Simulation summary

Rb3Mn2Br5Cl2 in I4/mmm, No. 139; r2SCAN+U+rVV10 shifted to the HSE06 gap; long-wavelength refractive index 1.77; optical dielectric constant 3.12; index of refraction at 589 nm 1.80; long-wavelength birefringence 0.018; birefringence at 589 nm 0.021; Abbe number 30
NdCrO4Cl in C2/m, No. 12; r2SCAN shifted to the HSE06 gap; long-wavelength refractive index 2.04; optical dielectric constant 4.17; index of refraction at 589 nm 2.14; long-wavelength birefringence 0.167; birefringence at 589 nm 0.193; Abbe number 14
Sr4Ti3Nb2O15 in R-3m; r2SCAN shifted to the HSE06 gap; long-wavelength refractive index 2.23; optical dielectric constant 4.98; index of refraction at 589 nm 2.33; long-wavelength birefringence 0.005; birefringence at 589 nm 0.005; Abbe number 17
Rb2LiCaCl5 in Cmc2_1, No. 36; r2SCAN+rVV10 shifted to the HSE06 gap; long-wavelength refractive index 1.61; optical dielectric constant 2.59; index of refraction at 589 nm 1.63; long-wavelength birefringence 0.013; birefringence at 589 nm 0.014; Abbe number 51
GaNpBr4 in Imma; r2SCAN+rVV10 shifted to the HSE06 gap; long-wavelength refractive index 1.93; optical dielectric constant 3.73; index of refraction at 589 nm 2.00; long-wavelength birefringence 0.108; birefringence at 589 nm 0.148; Abbe number 17
Bi3B5O12 in Pnma, No. 62; r2SCAN+rVV10 shifted to the HSE06 gap; long-wavelength refractive index 1.95; optical dielectric constant 3.81; index of refraction at 589 nm 1.99; long-wavelength birefringence 0.070; birefringence at 589 nm 0.076; Abbe number 34
luzonite-type In3GaAs4 in P-43m, No. 215; r2SCAN+rVV10 shifted to the HSE06 gap; long-wavelength refractive index 3.44; optical dielectric constant 11.8; index of refraction at 589 nm 3.91; direct absorption edge (α = 1 μm⁻¹) 0.65 eV; computed energy difference ΔE (absorption onset minus band gap) 0.06 eV; direct absorption edge (α = 10 μm⁻¹) 2.10 eV
LiGd2MoO6 in C2/m; r2SCAN+U shifted to the HSE06 gap; long-wavelength refractive index 2.24; optical dielectric constant 5.04; index of refraction at 589 nm 2.35; long-wavelength birefringence 0.128; birefringence at 589 nm 0.105; direct absorption edge (α = 1 μm⁻¹) 2.26 eV
Cs2AgBiCl6 double perovskite in Fm-3m; r2SCAN+rVV10 shifted to the HSE06 gap; long-wavelength refractive index 1.98; optical dielectric constant 3.91; index of refraction at 589 nm 2.07; Abbe number 14; direct absorption edge (α = 1 μm⁻¹) 3.83 eV; computed energy difference ΔE (absorption onset minus band gap) 1.08 eV
CaLa2SnO6 in R3, No. 146; r2SCAN shifted to the HSE06 gap; long-wavelength refractive index 1.97; optical dielectric constant 3.89; index of refraction at 589 nm 2.01; long-wavelength birefringence 0.065; birefringence at 589 nm 0.068; Abbe number 40
BiSe2 in C2/m, No. 12; r2SCAN shifted to the HSE06 gap with spin–orbit coupling; long-wavelength refractive index 3.66; optical dielectric constant 13.4; index of refraction at 589 nm 4.33; long-wavelength birefringence 0.522; birefringence at 589 nm 0.296; direct absorption edge (α = 1 μm⁻¹) 1.21 eV
C8H14N4O in P-1, No. 2; r2SCAN+rVV10 shifted to the HSE06 gap; long-wavelength refractive index 1.69; optical dielectric constant 2.87; index of refraction at 589 nm 1.73; long-wavelength birefringence 0.371; birefringence at 589 nm 0.442; Abbe number 22
Yb(IO3)3 in P21/c; r2SCAN shifted to the HSE06 gap; long-wavelength refractive index 1.85; optical dielectric constant 3.41; index of refraction at 589 nm 1.87; long-wavelength birefringence 0.080; birefringence at 589 nm 0.085; Abbe number 50
Sc2InIO8 in Cmmm, No. 65; r2SCAN shifted to the HSE06 gap; long-wavelength refractive index 1.96; optical dielectric constant 3.82; index of refraction at 589 nm 1.99; long-wavelength birefringence 0.128; birefringence at 589 nm 0.134; Abbe number 34
Na4Au2BiP in Amm2, No. 38; r2SCAN shifted to the HSE06 gap with spin–orbit coupling; long-wavelength refractive index 3.84; optical dielectric constant 14.8; index of refraction at 589 nm 3.46; long-wavelength birefringence 1.887; birefringence at 589 nm 1.879; direct absorption edge (α = 1 μm⁻¹) 0.64 eV
Na3FeO4 in P2/c, No. 13; r2SCAN+U shifted to the HSE06 gap; long-wavelength refractive index 2.34; optical dielectric constant 5.47; index of refraction at 589 nm 2.70; long-wavelength birefringence 0.309; birefringence at 589 nm 0.538; direct absorption edge (α = 1 μm⁻¹) 2.54 eV
Ag3PS4 in Pmn2_1, No. 31; r2SCAN shifted to the HSE06 gap; long-wavelength refractive index 2.48; optical dielectric constant 6.17; index of refraction at 589 nm 2.65; long-wavelength birefringence 0.049; birefringence at 589 nm 0.045; direct absorption edge (α = 1 μm⁻¹) 2.68 eV
Na2InVF8 in Cmmm, No. 65; r2SCAN+U shifted to the HSE06 gap; long-wavelength refractive index 1.44; optical dielectric constant 2.07; index of refraction at 589 nm 1.45; long-wavelength birefringence 0.063; birefringence at 589 nm 0.067; Abbe number 72
C23H13Cl2NO in P-1; r2SCAN+rVV10 shifted to the HSE06 gap; long-wavelength refractive index 2.15; optical dielectric constant 4.64; index of refraction at 589 nm 2.85; long-wavelength birefringence 1.034; birefringence at 589 nm 2.406; direct absorption edge (α = 1 μm⁻¹) 2.25 eV
YAuOS in P2221; r2SCAN shifted to the HSE06 gap; long-wavelength refractive index 2.32; optical dielectric constant 5.37; index of refraction at 589 nm 2.44; long-wavelength birefringence 0.051; birefringence at 589 nm 0.027; Abbe number 14
Cs2RuBr6 in Fm-3m; r2SCAN+rVV10 shifted to the HSE06 gap; long-wavelength refractive index 2.11; optical dielectric constant 4.44; index of refraction at 589 nm 2.19; direct absorption edge (α = 1 μm⁻¹) 1.80 eV; computed energy difference ΔE (absorption onset minus band gap) 0.22 eV; direct absorption edge (α = 10 μm⁻¹) 1.88 eV
TlPb2YBr8 in P2/m; r2SCAN shifted to the HSE06 gap with spin–orbit coupling; long-wavelength refractive index 2.10; optical dielectric constant 4.40; index of refraction at 589 nm 2.21; long-wavelength birefringence 0.055; birefringence at 589 nm 0.054; Abbe number 12
SrCaCuF6 in P-31c; r2SCAN shifted to the HSE06 gap; long-wavelength refractive index 1.41; optical dielectric constant 2.00; index of refraction at 589 nm 1.42; long-wavelength birefringence 0.026; birefringence at 589 nm 0.026; Abbe number 99
C13H11Cl2CuN3OS in P-1, No. 2; r2SCAN+rVV10 shifted to the HSE06 gap; long-wavelength refractive index 1.86; optical dielectric constant 3.46; index of refraction at 589 nm 1.95; long-wavelength birefringence 0.286; birefringence at 589 nm 0.329; direct absorption edge (α = 1 μm⁻¹) 2.43 eV